TaVO5(100) surface (space group P4/n, tetragonal) (6.8 Å film) was studied in DFT (r2SCAN), where its E_vac − E_VBM equals 7.8 eV.
Within hybrid DFT (HSE06), a neutral Ga-on-Sb antisite in GaBAsSb (space group Pmm2) (32-atom cell) is found to have an average DOS within approximately ±0.4 eV of the Fermi level of 0.043 states/eV per atom.
Within DFT (r2SCAN), Mo incorporated on the Ti sublattice (Mo_Ti) (site 3 of 3) in Ti5B6 (space group Cmmm, orthorhombic) (1 in 20) is found to have a lattice constant a of 3.037 angstrom, a unit-cell parameter b of 22.19 angstrom, a c-axis length of 3.255 angstrom, an average distance from the dopant site to its 7 nearest neighbors of 2.368 angstrom and a change in average atomic volume of -0.395 %.
Sn substituting for Sb in ScHfSb (space group P4/nmm) (1 in 8) was studied in DFT (r2SCAN), where its lattice constant a equals 4.213 angstrom, its c-axis length equals 7.748 angstrom, its average distance from the dopant site to its 9 nearest neighbors equals 3.008 angstrom and its change in average atomic volume equals 0.371 %.
Bi substituting for Zr in SrZrGeO5 (space group C2/c) (1 in 4) was studied in r2SCAN+rVV10, where its ΔE_sub equals 8.6 eV.
Within hybrid DFT (HSE06), a neutral vacancy on the O sublattice (V_O) (next to 1 Mg and 3 Zn) in MgCdZnO3 (space group P63mc, hexagonal) (48-atom cell, from the pure elements) is found to have an E_form of 4.7 eV.
Within r2SCAN+SOC, SrZn2GeSi(100) surface (space group I4mm, tetragonal) (6.5 Å film) is found to have a calculated bandgap of 0.0 eV.
Within DFT (r2SCAN), Cu4Zn2Sn2Se3STe4 (space group Cm, monoclinic) is found to have a volumetric mass density of 5.732 g/cc, a nearest-neighbor distance averaged over all atoms of 2.456 angstrom, a lattice constant a of 11.74 angstrom, a unit-cell parameter b of 8.376 angstrom, a c-axis length of 8.259 angstrom and a β angle of the conventional unit cell of 90.04 °.
Rb incorporated on the Sr sublattice (Rb_Sr) in Sr2ZrTiO6 (space group C2/m, monoclinic) (1 in 6) was studied in hybrid DFT (HSE06), where its calculated widest gap in the density of states around EF equals 4.089 eV and its calculated E_LUMO − E_HOMO equals 0.000 eV.
Within DFT (r2SCAN), a neutral Co vacancy in Y2Co2Zn (space group P4/mbm) (30-atom cell) is found to have an average DOS within approximately ±0.4 eV of the Fermi level of 0.760 states/eV per atom, a spin polarization around the Fermi energy of -28.95 %, a total spin moment per cell of 8.609 Bohr magnetons and a largest single-site spin moment (m_max) of 1.185 Bohr magnetons.
PdNi(001) surface (space group C2/m, monoclinic) (8.6 Å film) was studied in MEAM (force field), where its surface energy per unit area equals 1.8 J/m².
Li4ZnN2(11-20) surface (space group R-3m, rhombohedral) (9.0 Å film) was studied in rSCAN (remark: doubtful: it includes the strain energy of another functional's geometry), where its surface energy per unit area equals 0.9 J/m².